First-principles data

We ran DFT (r2SCAN) on LaB5O9 (P21/c) (remark: without LO-TO splitting) and found that its highest phonon wavenumber at q = 0 (without LO–TO splitting) is 1453 cm^-1.